| Formula | Space group | System | Functional | Remark | Directionally averaged hole effective mass (harmonic mean) [mₑ] |
|---|---|---|---|---|---|
| AlBP2 | No. 156 | +1% biaxial strain in the (11-20) plane | LDA | doubtful: the gap is so narrow that the bands may be inverted | 0.402 |